Calculations on a Cl atom (bonded to Al; accepting an H bond from N) of intact adsorbed AlMe2Cl on amorphous Si₃N₄ slab with 4.3 F/nm² and 4.3 NH/nm² on its surface (coverage 0.86 per nm²) with PBEsol ΔSCF on r2SCAN+rVV10 geometries (remark: its lab check passed, but had no case like this; one small patch, and a learned potential made the glass; the surface is metastable, as it has a lower form) yield a Cl 2p3/2 core ionization energy (relative to the vacuum level of the surface with no adsorbate, calibrated using one experimental peak) of 203.30 eV.
With r2SCAN ΔSCF on r2SCAN+rVV10 geometries, we obtain for a Cl atom (bonded to Ta; Cl-Ta 2.31 Å; one of 2 alike) of intact adsorbed TaCl5 on pristine monoclinic HfO₂(1̄11) (coverage 0.76 per nm²) (remark: its lab check passed, but had no case like this) a Cl 2p3/2 core ionization energy (relative to the vacuum level of the surface with no adsorbate, calibrated using one experimental peak) of 204.22 eV.